DFT results

We ran PBEsol on orthorhombic Ga₂NiCe (space group #65) and found that its base-10 logarithm of the Kondo temperature in K is 2.7, its probability of the Ce 4f⁰ configuration (Kondo model) is 13 %, its bare Ce 4f level depth (E_F − ε_4f) is 1.4 eV and its average mixing strength of the 4f states from the Fermi energy down to 3 eV below it is 88 meV.